Relaxed structures from a DFT study of interstitial Au in B4C (Cm)

They can include metastable forms and reference structures, such as a clean host or a free molecule. Learned potentials proposed many of the starting structures, and made any amorphous part.

A periodic cell (AuB96C24, charge +3), relaxed in r2SCAN with forces of up to 0.54 eV/Å left:
121
Lattice="-4.8622 0 8.8409 -8.7521 -5.594 -0.0004 8.7521 -5.594 0.0004" pbc="T T T"
B 0.881 -9.756 0.512
B 0.887 -7.051 0.511
B -3.491 -6.971 0.509
B 5.156 -6.94 0.509
B -3.597 -4.269 0.504
B 0.905 -4.18 0.507
B 5.263 -4.24 0.507
B 0.906 -1.437 0.508
B -2.087 -3.827 1.247
B -1.981 -9.303 1.327
B -1.981 -7.506 1.326
B -6.335 -6.496 1.325
B 2.368 -6.514 1.327
B -6.385 -4.699 1.322
B 2.417 -4.716 1.326
B -2.085 -1.796 1.25
B -0.558 -10.269 1.418
B -4.927 -7.492 1.418
B 3.749 -7.492 1.4
B -0.558 -6.534 1.419
B -0.585 -4.768 1.367
B -5.004 -3.717 1.401
B 3.827 -3.718 1.419
B -0.579 -0.852 1.376
B 0.953 -9.764 2.264
B -7.69 -7.005 2.292
B -3.416 -6.981 2.254
B 0.952 -7.04 2.264
B 5.238 -6.961 2.256
B -3.515 -4.251 2.253
B 1.063 -4.199 2.297
B 5.338 -4.232 2.253
Au -0.724 -2.817 2.568
B -2.533 -8.404 2.772
B -6.913 -5.574 2.788
B 1.836 -5.634 2.79
B -4.311 -8.403 2.882
B -8.711 -5.584 2.887
B 0.039 -5.625 2.888
B -4.487 -2.809 2.879
B -2.803 -2.807 2.941
C 1.083 -8.402 3.083
C -3.308 -5.617 3.083
C 5.444 -5.595 3.087
C 1.242 -2.8 3.145
B -0.261 -8.403 3.555
B -4.647 -5.593 3.551
B 4.104 -5.617 3.553
C -1.596 -8.402 4.071
C -5.976 -5.588 4.082
C 2.773 -5.621 4.082
C -1.962 -2.817 4.246
B -6.619 -8.401 4.407
C -4.972 -8.399 4.4
B 1.921 -8.405 4.419
C -9.469 -5.6 4.355
B -2.451 -5.623 4.404
C -0.718 -5.604 4.356
B 6.305 -5.595 4.406
C -5.121 -2.809 4.395
B 0.403 -2.777 4.728
B -1.558 -9.766 4.922
B -1.552 -7.04 4.92
B 2.805 -6.976 4.947
B -5.856 -6.923 4.943
B 2.89 -4.287 4.942
B -5.945 -4.236 4.947
B -1.651 -4.168 4.957
B -1.649 -1.463 4.961
B -8.866 -6.578 5.668
B -0.037 -6.483 5.727
B -8.79 -4.73 5.722
B -0.118 -4.642 5.672
B -2.986 -10.29 5.85
B -4.391 -9.311 5.768
B -7.301 -7.493 5.842
B -4.387 -7.501 5.769
B 1.36 -7.488 5.842
B -7.391 -3.723 5.843
B -4.446 -3.712 5.773
B 1.439 -3.706 5.838
B -4.446 -1.911 5.769
B -2.983 -6.52 5.852
B -3.04 -4.723 5.871
B -3.036 -0.901 5.874
B -5.821 -6.961 6.7
B -1.453 -7.018 6.668
B 2.873 -6.985 6.693
B 2.924 -4.251 6.697
B -10.211 -4.194 6.67
B -5.878 -4.226 6.694
B -1.518 -4.182 6.705
B -1.52 -1.437 6.707
B -4.976 -8.403 7.218
B -9.348 -5.639 7.19
B -0.592 -5.573 7.188
B -5.001 -2.808 7.217
B -6.759 -8.403 7.339
B -11.148 -5.598 7.323
B -2.399 -5.615 7.32
B -6.809 -2.809 7.32
C -1.34 -8.399 7.473
C -5.732 -5.606 7.511
C 3.018 -5.606 7.51
C -1.359 -2.81 7.509
B -2.683 -8.402 7.968
B -7.068 -5.578 8.016
B 1.684 -5.632 8.019
B -2.704 -2.81 7.987
C -4.021 -8.402 8.487
C -8.423 -5.616 8.48
C 0.329 -5.595 8.483
C -4.038 -2.807 8.502
C -7.498 -8.4 8.802
B -0.52 -8.402 8.816
B -13.59 -5.597 8.81
C -11.867 -5.598 8.803
B -4.833 -5.617 8.809
C -3.111 -5.611 8.803
C -7.536 -2.811 8.809
B -0.481 -2.808 8.828

A periodic cell (AuB96C24, charge +1), relaxed in r2SCAN with forces of up to 0.15 eV/Å left:
121
Lattice="-4.8622 0 8.8409 -8.7521 -5.594 -0.0004 8.7521 -5.594 0.0004" pbc="T T T"
B 0.842 -9.721 0.518
B 0.843 -7.059 0.518
B 5.244 -6.955 0.521
B -3.404 -6.938 0.465
B 5.359 -4.251 0.462
B -3.507 -4.233 0.52
B 0.823 -4.184 0.499
B 0.827 -1.405 0.499
B -1.956 -9.278 1.338
B -1.958 -7.503 1.335
B -4.795 -7.129 1.33
B -6.335 -6.286 1.287
B 2.43 -4.914 1.278
B 3.966 -4.068 1.317
B -2.011 -3.698 1.346
B -2.01 -1.898 1.345
B -0.576 -10.257 1.422
B 3.802 -7.498 1.429
B 2.34 -6.606 1.364
B -0.577 -6.52 1.423
B -0.602 -4.699 1.422
B -6.411 -4.588 1.359
B -4.95 -3.689 1.431
B -0.602 -0.888 1.425
Au 2.48 -2.809 1.787
B 0.903 -9.731 2.276
B 0.902 -7.047 2.275
B 5.309 -6.964 2.272
B -7.911 -6.942 2.314
B -3.378 -6.935 2.275
B 5.377 -4.252 2.273
B -3.442 -4.222 2.27
B 0.833 -4.237 2.32
B -2.539 -8.39 2.781
B 1.786 -5.644 2.79
B -6.967 -5.539 2.792
B -2.592 -2.796 2.79
B -4.284 -8.388 2.926
B -8.764 -5.551 2.913
B -0.012 -5.634 2.913
B -4.367 -2.797 2.897
C 1.048 -8.389 3.118
C -3.274 -5.579 3.114
C 5.478 -5.607 3.116
C 0.949 -2.789 3.231
B -4.637 -5.598 3.541
B 4.115 -5.588 3.545
B -0.285 -8.393 3.605
B -0.391 -2.796 3.64
C -1.624 -8.391 4.093
C -5.983 -5.591 4.054
C 2.768 -5.593 4.054
C -1.714 -2.796 4.116
C -5.054 -8.388 4.409
B 1.94 -8.392 4.417
C -9.465 -5.584 4.404
B -2.43 -5.589 4.436
C -0.714 -5.601 4.404
C -5.083 -2.796 4.384
B -2.43 -0.007 4.438
B -6.836 -8.389 4.485
B 2.816 -6.952 4.931
B -5.936 -6.948 4.936
B -5.935 -4.235 4.931
B 2.816 -4.237 4.935
B -1.573 -9.748 4.954
B -1.57 -7.033 4.952
B -1.577 -4.158 4.966
B -1.574 -1.436 4.966
B -4.422 -9.292 5.758
B -4.421 -7.491 5.757
B 1.369 -7.477 5.846
B -8.808 -6.497 5.771
B -0.058 -6.496 5.763
B -8.811 -4.693 5.762
B -0.056 -4.692 5.77
B -7.384 -3.706 5.848
B -4.433 -3.699 5.754
B -4.432 -1.898 5.752
B -3.007 -10.277 5.857
B -7.376 -7.474 5.875
B -3.006 -6.502 5.858
B -3.012 -4.688 5.868
B 1.375 -3.707 5.878
B -3.013 -0.902 5.871
B -1.493 -9.759 6.697
B -5.853 -6.965 6.681
B -1.492 -7.02 6.695
B 2.889 -6.964 6.679
B -5.865 -4.221 6.678
B -1.493 -4.175 6.709
B 2.899 -4.218 6.679
B -1.492 -1.417 6.708
B -4.98 -8.389 7.192
B -9.369 -5.586 7.212
B -0.616 -5.599 7.212
B -5.008 -2.796 7.189
B -6.748 -8.389 7.32
B -11.169 -5.577 7.328
B -2.416 -5.611 7.328
B -6.792 -2.796 7.32
C -1.361 -8.39 7.521
C -5.713 -5.599 7.497
C 3.042 -5.585 7.494
C -1.338 -2.795 7.534
B -7.062 -5.555 7.933
B 1.694 -5.635 7.929
B -2.714 -2.795 7.911
B -2.707 -8.388 7.986
C -4.052 -8.389 8.482
C -8.384 -5.563 8.467
C 0.373 -5.625 8.464
C -4.054 -2.793 8.467
B -4.885 -11.164 8.829
B -9.17 -8.395 8.825
C -7.449 -8.39 8.792
B -0.489 -8.392 8.836
C -11.914 -5.557 8.803
B -4.884 -5.617 8.829
C -3.162 -5.628 8.801
C -7.513 -2.796 8.816

A periodic cell (AuB96C24, charge -1), relaxed in r2SCAN with forces of up to 0.26 eV/Å left:
121
Lattice="-4.8622 0 8.8409 -8.7521 -5.594 -0.0004 8.7521 -5.594 0.0004" pbc="T T T"
B 4.357 -8.39 0.02
B 0.817 -9.721 0.519
B 0.822 -7.059 0.519
B 5.243 -6.967 0.531
B -3.462 -6.907 0.537
B 5.294 -4.28 0.538
B -3.505 -4.219 0.531
B 0.792 -4.184 0.495
B 0.792 -1.407 0.494
B -1.985 -9.296 1.347
B -1.985 -7.484 1.345
B -6.479 -6.295 1.325
B 2.278 -4.895 1.326
B -2.01 -3.691 1.327
B -2.01 -1.901 1.324
B -0.606 -10.261 1.417
B 2.301 -6.611 1.367
B -0.605 -6.518 1.419
B -0.62 -4.704 1.417
B -6.451 -4.58 1.363
B -0.621 -0.886 1.419
B 3.795 -7.493 1.458
B -4.957 -3.691 1.459
Au 2.878 -2.795 1.528
B -4.815 -6.693 1.625
B 3.94 -4.495 1.626
B 0.867 -9.735 2.281
B 0.868 -7.044 2.28
B 5.342 -6.952 2.293
B -3.407 -4.231 2.293
B 0.871 -4.222 2.274
B 0.871 -1.367 2.273
B -3.302 -9.888 2.36
B -3.304 -6.892 2.359
B -2.499 -8.391 2.786
B 1.732 -5.648 2.832
B -7.02 -5.537 2.831
B -2.558 -2.795 2.792
B -8.787 -5.568 2.919
B -0.034 -5.618 2.918
B -4.34 -2.796 2.912
B -4.234 -8.389 3.039
C 1.051 -8.39 3.113
B -4.651 -5.797 3.08
B 4.1 -5.395 3.08
C 1.046 -2.796 3.103
C 5.578 -5.64 3.153
C -3.175 -5.544 3.151
B -0.269 -8.392 3.623
B -0.291 -2.796 3.592
C -5.916 -5.606 3.981
C 2.835 -5.582 3.983
C -1.603 -8.392 4.12
C -1.62 -2.794 4.104
B -6.807 -8.389 4.431
C -5.042 -8.388 4.446
C -9.471 -5.587 4.425
C -0.717 -5.597 4.425
B -6.778 -2.798 4.4
C -5.056 -2.796 4.38
B -2.437 -5.566 4.471
B -2.439 -0.03 4.472
B -5.926 -6.927 4.906
B 2.861 -6.918 4.879
B -5.887 -4.27 4.879
B 2.83 -4.258 4.905
B -1.574 -9.755 4.973
B -1.57 -7.026 4.969
B -1.556 -4.155 4.976
B -1.553 -1.437 4.978
B -4.425 -3.7 5.749
B -4.425 -1.897 5.747
B -4.44 -9.299 5.784
B -7.381 -7.474 5.837
B -4.44 -7.485 5.782
B 1.393 -7.474 5.815
B -8.802 -6.488 5.778
B -0.049 -6.499 5.772
B -8.803 -4.689 5.769
B -0.048 -4.702 5.775
B -7.36 -3.714 5.817
B 1.372 -3.713 5.836
B -3.016 -10.283 5.873
B -3.013 -6.498 5.875
B -3.007 -4.678 5.88
B -3.007 -0.914 5.884
B -1.495 -9.761 6.711
B -5.884 -6.964 6.676
B -1.492 -7.02 6.709
B 2.89 -6.959 6.653
B -5.861 -4.229 6.652
B -1.487 -4.18 6.715
B 2.867 -4.224 6.674
B -1.485 -1.412 6.716
B -5.027 -8.391 7.204
B -9.366 -5.581 7.227
B -0.613 -5.603 7.225
B -5.016 -2.796 7.172
B -6.814 -8.393 7.309
B -11.173 -5.58 7.338
B -2.42 -5.608 7.338
B -6.793 -2.797 7.289
C -1.383 -8.39 7.545
C -5.745 -5.596 7.492
C 3.005 -5.592 7.493
C -1.353 -2.796 7.527
B -2.734 -2.795 7.928
B -2.737 -8.391 7.998
B -7.074 -5.571 7.994
B 1.679 -5.611 8.001
C -4.088 -8.389 8.483
C 0.347 -5.636 8.489
C -8.404 -5.548 8.489
C -4.079 -2.795 8.466
B -9.185 -8.396 8.786
C -7.554 -8.388 8.834
B -4.908 -5.619 8.823
C -3.186 -5.636 8.805
B 3.843 -5.57 8.822
C -11.941 -5.546 8.804
C -7.515 -2.794 8.802

A periodic cell (AuB96C24, charge -3), relaxed in r2SCAN with forces of up to 0.36 eV/Å left:
121
Lattice="-4.8622 0 8.8409 -8.7521 -5.594 -0.0004 8.7521 -5.594 0.0004" pbc="T T T"
B 0.851 -9.781 0.528
B -3.506 -6.952 0.498
B 0.908 -7.048 0.478
B 5.227 -6.899 0.474
B -3.528 -4.188 0.483
B 5.276 -4.24 0.477
B 0.904 -4.14 0.537
B 0.842 -1.43 0.546
B -0.58 -4.564 1.188
B -2.022 -3.597 1.228
B -1.995 -9.3 1.331
B -1.994 -7.521 1.315
B 2.423 -6.494 1.266
B -6.394 -4.718 1.343
B 2.408 -4.692 1.312
B -2.022 -1.845 1.324
B -0.582 -10.279 1.44
B -4.968 -7.505 1.4
B 3.808 -7.453 1.367
B -0.518 -6.563 1.38
B -6.399 -6.523 1.374
B -4.994 -3.665 1.382
B 3.822 -3.711 1.386
B -0.597 -0.899 1.445
B 1.065 -7.139 2.187
B -3.484 -6.998 2.216
B 5.289 -6.932 2.236
B -3.517 -4.156 2.203
B 5.312 -4.206 2.236
B -7.814 -4.197 2.293
B 1.001 -4.189 2.295
B 0.886 -1.471 2.33
B 1.955 -5.615 2.742
B -2.555 -8.4 2.772
B -6.92 -5.62 2.812
B -2.597 -2.72 2.775
B -4.365 -8.395 2.87
B -8.735 -5.595 2.911
C -3.518 -5.598 2.905
B -4.387 -2.771 2.865
Au -1.362 -5.158 2.992
C 1.07 -8.46 3.09
C 5.47 -5.569 3.072
B 0.416 -5.963 3.196
C 0.964 -2.861 3.178
B 4.16 -5.57 3.6
B -0.199 -8.006 3.827
B -4.553 -5.533 3.862
B -0.365 -3.219 3.882
C -1.661 -8.411 4.061
C -5.993 -5.577 4.133
C 2.834 -5.591 4.105
C -1.723 -2.665 4.104
B -2.434 -11.151 4.418
C -5.088 -8.381 4.384
C -9.45 -5.556 4.398
B -6.791 -2.805 4.397
C -5.08 -2.79 4.391
B 1.924 -2.79 4.429
C -0.091 -6.611 4.497
B -2.805 -5.582 4.505
B -1.586 -9.714 4.916
B -1.681 -7.013 4.863
B -1.562 -1.364 4.933
B 2.861 -6.966 4.955
B -5.939 -6.94 4.957
B -5.959 -4.221 4.972
B 2.803 -4.214 4.951
B -1.646 -4.032 4.981
B -3.014 -10.257 5.849
B -4.443 -9.287 5.761
B -4.428 -7.509 5.782
B -8.803 -6.45 5.759
B -8.819 -4.644 5.756
B -0.102 -4.477 5.845
B -4.449 -3.673 5.794
B -4.386 -1.901 5.774
B -7.365 -7.44 5.865
B -3.009 -6.516 5.886
B -3.079 -4.625 5.874
B -7.385 -3.653 5.866
B 1.366 -3.623 5.912
B -2.992 -0.874 5.858
B 1.468 -7.435 5.964
B 0.175 -6.277 5.988
B -1.504 -9.726 6.678
B -10.237 -6.962 6.685
B -5.852 -6.967 6.692
B -1.456 -6.952 6.67
B -5.873 -4.199 6.714
B 2.882 -4.229 6.694
B -1.537 -4.092 6.721
B -5.753 -1.37 6.705
B -4.991 -8.402 7.213
B -9.374 -5.55 7.2
B -4.951 -2.795 7.228
B -6.764 -8.374 7.334
B -11.179 -5.567 7.328
B -2.462 -5.548 7.31
B -0.708 -5.496 7.254
B -6.734 -2.78 7.345
C -1.354 -8.343 7.488
B 1.424 -5.773 7.479
C -5.724 -5.599 7.505
C 2.938 -5.605 7.49
C -1.365 -2.708 7.534
B -2.69 -8.37 7.957
B -7.066 -5.566 7.988
B -2.691 -2.77 7.999
C -4.021 -8.423 8.48
C -8.412 -5.566 8.484
C 0.311 -5.563 8.47
C -4.019 -2.784 8.516
B -9.23 -8.382 8.821
C -7.502 -8.398 8.796
B -0.5 -8.351 8.799
C -11.921 -5.601 8.818
B -4.849 -5.611 8.816
C -3.12 -5.59 8.791
B 3.782 -5.594 8.838
C -7.529 -2.717 8.78

A periodic cell (AuB96C24, charge -2, net moment 1 μB), relaxed in r2SCAN with forces of up to 0.39 eV/Å left:
121
Lattice="-4.8622 0 8.8409 -8.7521 -5.594 -0.0004 8.7521 -5.594 0.0004" pbc="T T T"
B 4.354 -8.39 0.018
B 0.817 -9.722 0.518
B 0.819 -7.058 0.52
B 5.242 -6.97 0.528
B -3.463 -6.896 0.525
B 5.283 -4.293 0.532
B -3.506 -4.214 0.527
B 0.758 -4.163 0.506
B 0.764 -1.43 0.503
B -1.994 -9.298 1.348
B -1.992 -7.482 1.349
B -6.484 -6.304 1.314
B 2.269 -4.882 1.315
B -2.012 -3.693 1.326
B -2.012 -1.9 1.323
B -0.61 -10.256 1.421
B 2.295 -6.608 1.364
B -0.61 -6.522 1.426
B -0.63 -4.716 1.424
B -6.457 -4.58 1.362
B -0.628 -0.877 1.424
B 3.791 -7.492 1.455
B -4.961 -3.69 1.456
Au 2.993 -2.802 1.475
B -4.812 -6.628 1.612
B 3.935 -4.559 1.626
B 0.864 -9.734 2.278
B 0.866 -7.045 2.278
B 5.341 -6.955 2.294
B -3.408 -4.227 2.292
B 0.869 -4.216 2.271
B 0.872 -1.374 2.269
B -3.316 -6.877 2.356
B 5.439 -4.307 2.359
B -2.526 -8.392 2.789
B 1.734 -5.645 2.827
B -7.017 -5.54 2.825
B -2.557 -2.795 2.79
B -8.782 -5.571 2.919
B -0.03 -5.616 2.921
B -4.343 -2.796 2.91
B -4.258 -8.393 3.052
C 1.052 -8.389 3.112
B -4.64 -5.795 3.081
B 4.107 -5.398 3.086
C 1.052 -2.796 3.095
C 5.587 -5.647 3.156
C -3.165 -5.535 3.153
B -0.275 -8.392 3.604
B -0.281 -2.798 3.599
C -5.913 -5.607 3.978
C 2.836 -5.583 3.985
C -1.608 -8.391 4.109
C -1.616 -2.795 4.099
B -6.807 -8.39 4.427
C -9.467 -5.583 4.423
C -0.716 -5.601 4.423
B -6.78 -2.798 4.4
C -5.057 -2.795 4.38
C -5.039 -8.391 4.455
B -2.432 -5.563 4.473
B -2.432 -0.032 4.472
B -5.925 -6.93 4.905
B 2.861 -6.919 4.883
B -5.885 -4.269 4.879
B 2.829 -4.258 4.908
B -1.573 -9.753 4.966
B -1.57 -7.027 4.964
B -1.555 -4.153 4.979
B -1.551 -1.439 4.978
B -4.44 -9.298 5.789
B -7.381 -7.473 5.834
B -4.439 -7.486 5.784
B 1.391 -7.476 5.813
B -8.806 -6.486 5.777
B -0.051 -6.501 5.767
B -8.804 -4.687 5.763
B -0.053 -4.702 5.776
B -7.362 -3.713 5.812
B -4.42 -3.697 5.752
B 1.372 -3.713 5.836
B -4.421 -1.898 5.751
B -3.014 -10.284 5.868
B -3.013 -6.496 5.871
B -3.006 -4.677 5.878
B -3.005 -0.914 5.88
B -5.861 -4.225 6.65
B -1.498 -9.762 6.705
B -5.883 -6.963 6.675
B -1.496 -7.018 6.705
B 2.89 -6.964 6.652
B -1.494 -4.167 6.711
B 2.868 -4.224 6.676
B -1.492 -1.423 6.71
B -5.026 -8.39 7.206
B -9.372 -5.582 7.217
B -0.618 -5.602 7.217
B -5.005 -2.797 7.177
B -6.808 -8.391 7.308
B -11.176 -5.589 7.331
B -2.422 -5.599 7.333
B -6.79 -2.798 7.281
C -1.386 -8.39 7.542
C -5.745 -5.595 7.493
C 3.003 -5.594 7.494
C -1.372 -2.793 7.496
B -2.739 -8.39 7.994
B -7.075 -5.57 7.992
B 1.678 -5.612 8.005
B -2.651 -2.8 8.266
C -4.089 -8.389 8.484
C 0.345 -5.647 8.477
C -8.406 -5.535 8.475
C -4.115 -2.797 8.473
B -9.141 -8.393 8.696
C -7.538 -8.385 8.836
B -4.909 -5.613 8.827
C -3.194 -5.638 8.803
B 3.843 -5.576 8.825
C -11.947 -5.546 8.801
C -7.514 -2.794 8.799

A periodic cell (AuB96C24, net moment 1 μB), relaxed in r2SCAN with forces of up to 0.29 eV/Å left:
121
Lattice="-4.8622 0 8.8409 -8.7521 -5.594 -0.0004 8.7521 -5.594 0.0004" pbc="T T T"
B -4.364 -8.396 0.001
B 4.364 -8.391 0.013
B 0.822 -9.717 0.518
B 0.827 -7.062 0.519
B 5.245 -6.964 0.528
B -3.45 -6.922 0.516
B 5.305 -4.267 0.518
B -3.503 -4.222 0.527
B 0.803 -4.186 0.492
B 0.803 -1.406 0.491
B -1.978 -9.283 1.34
B -1.979 -7.496 1.34
B -6.441 -6.266 1.324
B 2.317 -4.922 1.327
B -2.007 -3.692 1.331
B -2.008 -1.901 1.329
B -0.601 -10.258 1.419
B 2.308 -6.623 1.372
B -0.599 -6.52 1.422
B -0.612 -4.7 1.419
B -6.445 -4.566 1.37
B -0.613 -0.889 1.421
B 3.8 -7.494 1.455
B -4.951 -3.691 1.457
B -4.808 -6.816 1.555
B 3.947 -4.365 1.56
Au 2.717 -2.794 1.62
B 0.868 -9.73 2.282
B 0.871 -7.049 2.282
B 5.333 -6.958 2.287
B -3.32 -6.89 2.338
B 5.438 -4.297 2.339
B -3.416 -4.227 2.286
B 0.867 -4.23 2.285
B 0.867 -1.359 2.284
B -2.525 -8.391 2.802
B 1.74 -5.653 2.825
B -7.013 -5.531 2.824
B -2.564 -2.795 2.793
B -8.784 -5.563 2.918
B -0.031 -5.623 2.919
B -4.341 -2.797 2.91
B -4.258 -8.392 3.028
C 1.047 -8.389 3.119
B -4.642 -5.803 3.138
C 5.562 -5.636 3.146
C -3.189 -5.548 3.145
B 4.107 -5.387 3.139
C 1.021 -2.795 3.139
B -0.274 -8.392 3.627
B -0.316 -2.796 3.608
C -5.919 -5.611 3.98
C 2.831 -5.576 3.983
C -1.613 -8.391 4.115
C -1.643 -2.795 4.109
C -5.051 -8.39 4.444
C -9.471 -5.588 4.422
C -0.718 -5.597 4.421
B -6.778 -2.797 4.4
C -5.057 -2.795 4.376
B -6.819 -8.39 4.451
B -2.435 -5.57 4.468
B -2.436 -0.026 4.468
B -5.929 -6.932 4.91
B 2.864 -6.921 4.88
B -5.885 -4.267 4.877
B 2.825 -4.255 4.912
B -1.574 -9.754 4.971
B -1.57 -7.027 4.969
B -1.561 -4.154 4.978
B -1.557 -1.438 4.979
B -4.423 -3.7 5.746
B -4.423 -1.897 5.744
B -4.436 -9.299 5.782
B -7.381 -7.473 5.847
B -4.435 -7.487 5.779
B 1.394 -7.472 5.815
B -8.803 -6.49 5.777
B -0.048 -6.499 5.768
B -8.802 -4.69 5.766
B -0.049 -4.699 5.774
B -7.359 -3.715 5.815
B 1.371 -3.713 5.849
B -3.013 -10.282 5.873
B -3.012 -6.5 5.875
B -3.007 -4.679 5.882
B -3.007 -0.912 5.885
B -1.492 -9.76 6.709
B -10.234 -7.007 6.72
B -5.878 -6.963 6.676
B -1.489 -7.021 6.707
B 2.895 -6.96 6.652
B -5.858 -4.229 6.65
B -1.485 -4.179 6.72
B 2.874 -4.224 6.676
B -5.019 -8.39 7.204
B -9.364 -5.582 7.225
B -0.61 -5.603 7.224
B -5.016 -2.797 7.171
B -6.805 -8.391 7.314
B -11.169 -5.576 7.338
B -2.415 -5.611 7.339
B -6.791 -2.798 7.29
C -1.376 -8.39 7.54
C -5.733 -5.596 7.492
C 3.018 -5.592 7.492
C -1.351 -2.795 7.546
B -2.742 -2.796 7.887
B -2.731 -8.39 7.989
B -7.069 -5.562 7.967
B 1.683 -5.627 7.968
C -4.08 -8.389 8.482
C -8.394 -5.557 8.487
C 0.358 -5.628 8.487
C -4.073 -2.794 8.462
C -7.54 -8.39 8.829
B -4.902 -5.62 8.825
C -3.178 -5.638 8.806
B 3.849 -5.567 8.824
C -11.933 -5.545 8.804
C -7.515 -2.794 8.801

A periodic cell (AuB96C24, charge +2, net moment 1 μB), relaxed in r2SCAN with forces of up to 0.25 eV/Å left:
121
Lattice="-4.8622 0 8.8409 -8.7521 -5.594 -0.0004 8.7521 -5.594 0.0004" pbc="T T T"
B 0.849 -9.723 0.517
B 0.851 -7.056 0.516
B 5.246 -6.958 0.522
B -3.403 -6.941 0.459
B -3.504 -4.23 0.521
B 0.812 -4.189 0.481
B 5.357 -4.249 0.457
B 0.817 -1.403 0.481
B -1.955 -9.279 1.335
B -1.956 -7.504 1.333
B -4.791 -7.086 1.326
B -6.361 -6.291 1.292
B 2.385 -4.903 1.285
B 3.966 -4.108 1.316
B -2.007 -3.697 1.345
B -2.006 -1.898 1.344
B -0.573 -10.257 1.423
B 3.808 -7.498 1.436
B 2.354 -6.601 1.374
B -0.574 -6.522 1.423
B -0.603 -4.701 1.419
B -6.398 -4.59 1.37
B -4.945 -3.688 1.437
B -0.6 -0.89 1.422
Au 2.552 -2.809 1.793
B 0.908 -9.732 2.282
B 0.907 -7.048 2.281
B 5.316 -6.967 2.275
B -7.902 -6.938 2.308
B -3.373 -6.941 2.28
B -3.435 -4.219 2.274
B 0.843 -4.247 2.305
B 5.38 -4.245 2.277
B -2.524 -8.389 2.784
B 1.782 -5.648 2.804
B -6.968 -5.538 2.805
B -2.58 -2.796 2.793
B -0.016 -5.635 2.914
B -8.766 -5.549 2.915
B -4.361 -2.796 2.905
B -4.253 -8.386 2.971
C 1.052 -8.39 3.118
C -3.286 -5.579 3.111
C 5.467 -5.606 3.111
C 0.984 -2.789 3.19
B -0.277 -8.391 3.619
B -4.64 -5.58 3.574
B 4.112 -5.608 3.576
B -0.372 -2.8 3.587
C -1.62 -8.39 4.096
C -5.99 -5.591 4.066
C 2.761 -5.593 4.064
C -1.681 -2.795 4.11
C -5.048 -8.387 4.422
B 1.942 -8.39 4.419
B -11.187 -5.595 4.434
C -9.468 -5.58 4.402
B -2.434 -5.592 4.433
C -0.718 -5.603 4.401
C -5.083 -2.795 4.388
B -6.84 -8.389 4.48
B 2.811 -6.953 4.938
B -5.94 -6.948 4.942
B -5.939 -4.232 4.938
B 2.813 -4.237 4.941
B -1.576 -9.748 4.955
B -1.574 -7.033 4.953
B -1.574 -4.161 4.957
B -1.573 -1.432 4.956
B -4.426 -9.294 5.768
B -4.426 -7.488 5.767
B 1.366 -7.479 5.85
B -8.81 -6.491 5.767
B -0.061 -6.498 5.763
B -8.813 -4.689 5.762
B -0.058 -4.696 5.765
B -4.434 -3.698 5.756
B -4.434 -1.897 5.754
B -3.011 -10.277 5.858
B -7.386 -7.474 5.871
B -3.01 -6.502 5.858
B -3.015 -4.686 5.86
B -7.386 -3.705 5.852
B 1.368 -3.711 5.872
B -3.015 -0.904 5.865
B -1.495 -9.758 6.698
B -5.861 -6.966 6.684
B -1.494 -7.022 6.696
B 2.887 -6.964 6.684
B -5.866 -4.221 6.683
B -1.494 -4.178 6.698
B 2.892 -4.219 6.683
B -1.494 -1.413 6.698
B -4.987 -8.39 7.202
B -9.373 -5.585 7.212
B -0.62 -5.6 7.212
B -5.008 -2.795 7.193
B -6.759 -8.391 7.315
B -11.172 -5.58 7.324
B -2.419 -5.608 7.322
B -6.793 -2.796 7.324
C -1.356 -8.39 7.523
C -5.721 -5.601 7.497
C 3.035 -5.584 7.498
C -1.339 -2.796 7.517
B -7.069 -5.551 7.936
B 1.687 -5.639 7.933
B -2.72 -2.795 7.875
B -2.703 -8.389 7.978
C -4.047 -8.392 8.484
C -8.392 -5.562 8.47
C 0.363 -5.627 8.467
C -4.045 -2.793 8.475
B -4.888 -11.158 8.826
B -9.186 -8.393 8.794
C -7.449 -8.39 8.798
B -0.487 -8.391 8.837
C -11.92 -5.567 8.793
B -4.891 -5.624 8.823
C -3.174 -5.62 8.788
C -7.511 -2.796 8.817
